First-principles data

gaseous Ti(NEtMe)2, name: bis(ethylmethylamido)titanium
functional: B2GP-PLYP-D3(BJ)//ωB97X-D3(BJ)
remark: not checked against measurements
ionisation energy (vertical): 5.64 eV
adiabatic ionization potential with rearrangement of the cation: 5.17 eV
VEA: 0.05 eV
adiabatic electron affinity: 0.14 eV
vertical electron detachment energy of the anion: 0.18 eV

InGaZnO4 with an amorphous structure, O atom (bonded to 1 Ga and 2 Zn; 2.76 Å from the defect) at interstitial H (charge -1; as a hydroxyl; nearest metals Zn at 2.5 Å, Ga at 2.7 Å, Zn at 2.7 Å, In at 2.8 Å and Zn at 2.8 Å)
functional: HSE06 on r²SCAN geometries
remark: such values missed their lab check; a learned potential made the glass; metals trap two of the electrons, and in HSE06 such forms are almost never as stable as charge +1; includes a lasting rearrangement of the glass
electric quadrupole coupling constant C_Q of the O-17 nucleus: 6.09 MHz

vapor-phase abstraction reaction of WCl6 with hydrogen atoms producing WCl5 and HCl
functional: r²SCAN-D4//ωB97X-D3(BJ)
remark: the same calculation in ωB97M-V missed its lab check on activation energies; a lower saddle may exist; strong spin-orbit coupling is left out
enthalpy of activation at 298 K (doublet pathway, from separated reactants): -15.0 kJ/mol

OH-terminated amorphous HfO2 (6.7 OH nm⁻²), reaction O-H* + Ru(cymene)(chd) → O-Ru(chd)(cymene·H)* (Ru(cymene)(chd) = (1,3-cyclohexadiene)(p-cymene)ruthenium), surface cell area 1.19 nm²
functional: HSE06-D3(BJ)//r²SCAN+rVV10
remark: not checked against measurements; one patch of a glass that a learned potential made
reaction energy from the separated reactants to the adsorbed products: -0.20 eV

amorphous Al2O3 with 7.2 OH per nm², reaction HfI4 → HfI3* + I*, 1.11 nm² cell
functional: rev-vdW-DF2//r²SCAN+rVV10
remark: not checked against measurements; one patch of a glass that a learned potential made; other bonds change too; the slab has a lower form
reaction energy from the separated reactants to the adsorbed products: -1.78 eV

aqueous conversion of [Ga(C3H2O4)(H2O)4]⁺ (octahedral, singlet, ligand bound by 2 carboxyl O) to [Ga(C3H3O4)(OH)(H2O)4]⁺ (octahedral, singlet, ligand bound by 1 carboxyl O, protonated at carboxyl O), balanced by liquid water; ligand, in any protonation state: malonate
functional: PBE0-D3(BJ)/SMD//B3LYP-D4 with no outer waters
remark: not checked against measurements
standard Gibbs energy change at 25 °C: 15.2 kJ/mol

β-Si3N4(0001) slab terminated by 6.0 NH2 and 6.0 NH per square nanometer of surface, C atom (in CH5AlN; bonded to 3 H and Al) of the adsorbed product of the step N-AlMe2* + NH3 → N-AlMe(NH2)* + CH4 (earlier: AlMe3 monomer binds at N-H and loses Me as CH4), adsorption density 0.67 nm⁻²
functional: PBEsol ΔSCF on r²SCAN+rVV10 geometries
remark: its lab check passed, but had no case like this; the product may have lower forms
C 1s core-electron binding energy (CEBE) from the adsorbate-free substrate's vacuum level on a scale anchored to one measured line: 287.48 eV

H-precovered 4H-SiC(000-1) surface with bilayer steps, bare only where the reaction needs open sites, reaction C2H4(g) → C2H4* (addition to dangling bonds; one C atom bonds to the bare site) at a bare Si atom at a step's edge, with an H-terminated Si neighbour, 2.62 nm² supercell
functional: r²SCAN+rVV10
remark: not checked against measurements
reaction energy ΔE, separated reactants → product: -1.01 eV

monoclinic ZrO2 [P21/c], Mn_i center
functional: r²SCAN with HSE06 band edges
remark: a lower state may be missing; a charge may not be stable; a further charge may be stable
minimum stable charge state: -2 e

polar Pca2₁ phase of Hf0.75Zr0.25O2 with 6.25 cat.% Ga and compensating vacancies on 1.56% of O sites, fully relaxed, single Hf23Zr7Ga2O63 SQS
functional: r2SCAN
remark: not checked against measurements
direction-averaged optical permittivity: 4.72

diamond cubic Si [Fd-3m], nearest-neighbor Al_Si–Al_Si pair, charge 0, atom: Si with 3 Si at 2.34 to 2.37 Å and 1 Al at 2.39 Å, 2.4 Å from the defect
functional: r²SCAN ΔSCF
remark: such values missed their lab check; one k-point can split like atoms by about 0.3 eV; the frozen core may make Si's shifts 10 to 20% too large
Si 2p core-level shift (CLS) referenced to the ideal bulk crystal: -0.45 eV
initial-state term of ΔE_B(Si 2p) (defective minus perfect crystal): -0.39 eV
screening contribution to the Si 2p binding-energy shift with respect to the pristine crystal: -0.06 eV

gas-phase reaction [AlH2Br]2 → 2 AlH2Br
functional: ωB97M(2)//PBE0-D3(BJ)
remark: not checked against measurements
dissociation enthalpy ΔH at 298 K: 120.2 kJ/mol

amorphous In-Ga-Zn oxide (In:Ga:Zn = 4:1:1), O atom (bonded to 1 In, 1 Ga and 2 Zn; 3.58 Å from the defect) at an O vacancy (charge 0; the missing O was bonded to 3 In and 1 Zn; nearest metals In at 1.9 Å, In at 2.0 Å, In at 2.4 Å, Zn at 2.7 Å and Ga at 3.6 Å)
functional: r2SCAN
remark: such values missed their lab check; a learned potential made the glass; it may ionize in a larger cell
electric quadrupole coupling constant C_Q of the O-17 nucleus: -3.06 MHz
EFG asymmetry parameter η: 0.53

bare Ru(0001) surface, methanethiol adsorbed, surface cell area 1.01 nm²
functional: transition-state theory on r²SCAN+rVV10
Arrhenius activation energy of molecular desorption at 250 °C: 1.70 eV
base-10 logarithm of the Arrhenius A factor for non-dissociative desorption in s⁻¹ at 250 °C: 17.2
base-10 logarithm of the rate constant for desorption of the intact molecule in s⁻¹ at 150 °C: -3.0
base-10 logarithm of the rate constant for desorption of the intact molecule in s⁻¹ at 250 °C: 0.9
base-10 logarithm of the rate constant for desorption of the intact molecule in s⁻¹ at 350 °C: 3.5
base-10 logarithm of the rate constant for desorption of the intact molecule in s⁻¹ at 450 °C: 5.3

RhSi [Pnma], migration of a lattice Rh atom into a neighboring V_Rh site, 2.84 Å hop along (-0.5, 0, -0.1) in fractional coordinates
functional: r2SCAN
remark: not checked against measurements
activation barrier for the jump: 2.63 eV

fluorite-type CoSi2 [Fm-3m], Mo on Co's site
functional: PBEsol
remark: not checked against measurements
hydrostatic strain-induced shift in formation energy at ΔV/V = -1.5%: 179 meV
hydrostatic strain-induced shift in formation energy at ΔV/V = +1.5%: -174 meV
ΔE_f at -2% biaxial strain in the (001) plane, lowest-energy defect orientation: -18 meV
ΔE_f at +2% biaxial strain in the (001) plane, lowest-energy defect orientation: -542 meV
strain-induced shift in formation energy for the lowest-energy defect orientation, uniaxial stress along [100], -1% strain: -93 meV
strain-induced shift in formation energy for the lowest-energy defect orientation, uniaxial stress along [100], +1% strain: -88 meV

NiRhP [P-62m], r2SCAN lattice parameters and atomic positions
functional: LAK
Sharvin conductance per unit area through the (0001) plane: 0.394 ×10¹⁵ S/m²
Sharvin conductance per unit area through the (10-10) plane: 0.400 ×10¹⁵ S/m²
Sharvin conductance per unit area through the (11-20) plane: 0.402 ×10¹⁵ S/m²
Sharvin conductance per unit area through the (10-11) plane: 0.396 ×10¹⁵ S/m²

polar Pca2₁ phase of ZrO2 with 3.12 cat.% Sr and compensating vacancies on 1.56% of O sites, coherently strained (111) film, -1% biaxial, disorder represented by one Zr31SrO63 quasirandom cell, single ferroelectric domain, 1-axis long, 3-axis parallel to the fluorite-referenced polarization
functional: PBEsol
remark: not checked against measurements
elastic constant C11: 369 GPa
elastic constant C22: 356 GPa
elastic constant C33: 348 GPa
elastic constant C23: 121 GPa
elastic constant C13: 120 GPa
elastic constant C12: 151 GPa

the reaction Ir(C2H4)2(Cp)* + H* → Ir(C2H4)2* + CpH* on Ir(111)
functional: harmonic transition-state theory on RPBE//rev-vdW-DF2
remark: the path may rise further; only an estimate, as no saddle converged
log₁₀(k_1/s⁻¹), forward step, per site with θ = 1 for each adsorbed reactant, T = 200 °C: -2.3
log₁₀(k_1/s⁻¹), forward step, per site with θ = 1 for each adsorbed reactant, T = 300 °C: 0.4
log₁₀(k_1/s⁻¹), forward step, per site with θ = 1 for each adsorbed reactant, T = 400 °C: 2.3
log10 of the backward rate constant in site⁻¹ s⁻¹ at 300 °C and unit coverages: -12.1

pristine Cu(111), P atom (bonded to 3 Cl, and to Cu of the surface) of intact adsorbed PCl3, adsorption density 1.14 nm⁻²
functional: r²SCAN ΔSCF on r²SCAN+rVV10 geometries
remark: its lab check passed, but had no case like this; at best metastable, as a reacted form is lower
P 2p3/2 binding energy (referenced to the Fermi level, calibrated to one measured line): 132.39 eV

In2O3 with an amorphous structure, In atom (bonded to 6 O; 3.90 Å from the defect) at interstitial H (charge -1; as H on metal; nearest metals In at 1.9 Å, In at 1.9 Å, In at 2.6 Å, In at 2.6 Å and In at 3.8 Å)
functional: r2SCAN
remark: such values missed their lab check, which had only other elements; a learned potential made the glass; usually not the lowest form at this charge
¹¹⁵In nuclear quadrupole coupling constant (C_Q): 193 MHz
EFG asymmetry parameter η: 0.80

amorphous In-Zn oxide (In:Zn = 1:5), Zn atom (bonded to 4 O at 1.92 to 2.13 Å) (the lower in coupling of 2 such), defect-free, quenched sample 2
functional: r2SCAN
remark: such values missed their lab check; a learned potential made the glass
⁶⁷Zn quadrupole coupling constant (C_Q): -18.8 MHz
EFG asymmetry parameter η: 0.84

gas-phase dissociative electron attachment e⁻ + MoO(acac) → MoO⁻ + acac, acac: acetylacetonato
functional: B2GP-PLYP-D3(BJ)//ωB97X-D3(BJ)
remark: not checked against measurements; a ground state's spin is unsure
thermochemical onset at 0 K: 4.29 eV

zinc-blende Si0.5Ge0.5, Fe_Si center, ordered-alloy cell, N↑ − N↓ equivalent to 4 μB with defect charge 0 and 5 μB with defect charge -1
functional: r2SCAN
remark: the spin is unsure; the carrier changes its orbital on the way; depends on the cell's size; such barriers missed their lab check, and real ones can be far lower
Marcus activation energy for hole capture by the defect in charge state -1: 0.25 eV